formula & system & theory & remark & isotropic ¹⁷⁷Hf hyperfine coupling a [MHz] & axial ¹⁷⁷Hf hyperfine coupling b (A∥ = a + 2b) [MHz] \\
\hline
baddeleyite-type HfO$_{2}$ & (S$_{O}$ + Ta$_{Hf}$) complex, charge 0, spin 1/2, on the O site with 3 Hf at a mean 2.08 Å, about C1 symmetry, nucleus: Hf with 7 O at 2.04 to 2.24 Å, 3.35 Å from the atom with the most spin & PBEsol on HSE06 geometries & hardly checked against measurements for such a metal; the isotropic part lacks core polarization & 20.6 & -0.40 \\